{"formula": "h-BN", "case": "Be replacing B next to C replacing N, at the measured lattice, charge 0, spin 1, about C2v symmetry, nucleus: N with 3 B at 1.44 to 1.46 Å, 2.4 Å from the atom with the most spin, mean of 2 alike", "xc": "HSE06", "remark": "the ground state is unsure", "net p-electron spin within the atom's projector augmented-wave sphere [electrons]": 0.055}
{"formula": "anatase TiO2", "sg": "I41/amd", "case": "F replacing O next to Y replacing Ti, charge +1, spin 1/2, about C2v symmetry, nucleus: Ti with 6 O at 1.82 to 2.14 Å, 2.14 Å from the atom with the most spin, mean of 2 alike", "xc": "HSE06", "remark": "a lower, rearranged state exists", "net p-electron spin within the atom's projector augmented-wave sphere [electrons]": -0.003, "d-projected spin magnetization within the atom's PAW sphere [electrons]": -0.018}